* CHOH adsorbate on the Ir(111) slab with a pre-existing adlayer of 1.9 Cp rings/nm², 1.61 nm² surface supercell: optB88-vdW//rev-vdW-DF2 (remark: the same calculation in rev-vdW-DF2 missed its lab check on clean surfaces; the layer has a lower arrangement that the search missed) formation energy (against CH4(g), H2O(g) and H2(g)) 1.06 eV
* CH3O adsorbed on Mo(110) with a precoverage of 1.7 C6H6 nm⁻², 1.75 nm² surface supercell: rev-vdW-DF2 (remark: this method missed its lab check on clean surfaces) formation energy (against CH4(g), H2O(g) and H2(g)) -0.40 eV